Simulation summary

compound	space group	method	remark	result
monoclinic FrK₂AgAu₂Bi₂	C2/m	HSE06 hybrid DFT	-	average distance from Au to its 2 nearest neighbors 2.755 Å; average distance from Ag to its 2 nearest neighbors 2.808 Å
orthorhombic La₄RuCu₂Au	Pmm2	r2SCAN meta-GGA	-	average distance from Au to its 2 nearest neighbors 3.131 Å
monoclinic SrAgAuSnS₄	C2	r2SCAN meta-GGA	doubtful: two programs disagree under PBEsol	average distance from Au to its 2 nearest neighbors 2.324 Å